Calculated properties

Experimentally, CuInSe2 (chalcopyrite, I-42d) has an electron affinity of 4.58 eV (300 K). Within GGA-PBE, the chalcopyrite CuInSe2(110) surface (I-42d) (10.2 Å film) is found to have an electron affinity (EA) of 4.4 eV.
When Al2O3 (phase not stated) is measured, the mean surface energy is 0.9 J/m². Within PBE+D3, the theta-Al2O3(100) surface (11.6 Å film) is found to have a surface energy γ of 0.9 J/m^2.
A free-standing 2D crystal of Na2ReI6 was studied in HSE, where its electron affinity (EA) equals 4.6 eV.
Within DFT-LDA, Cl substituting for O in Si2N2O (Cmc21) (1 in 6) is found to have a net spin magnetization integrated over the cell of 1 μB and a maximum local spin moment of 0.207 μB.